DFT results

GaAl2PAs2 (Imm2), (010) surface, 18.0 Å film by PBE+SOC → ionization energy 5.22 eV
MgZnSe2 (P3m1), neutral Zn interstitial, 36-atom cell by HSE06@PBE (remark: doubtful: the step to a band edge, which was taken from another method's bands, may not hold here) → calculated gap between filled and empty levels 0.759 eV